Calculated properties

Compound, Space group, System, experimental value, Functional, Remark, Electron work function [eV]
(110) CsCl-type MgLa surface, -, 16.8 Å thick, -, GGA-PBE, -, 3.19
FeCoO2, P4/mmm, "(110) surface, 4.2 Å film", -, revPBE, not the ground state, 3.83
(100) tetragonal Au1 Se2 Tl1 surface, I-4m2, 5.5 Å thick, -, GGA-PBEsol, "doubtful: the cells may differ in a second way, such as a distortion that only some of them made, so their differences needn't come from the stated change", 4.88
rutile VO2, P42/mnm, "(100) surface, 11.3 Å film", VO2 (P21/c): work function 4.81 eV, r²SCAN, -, 5.75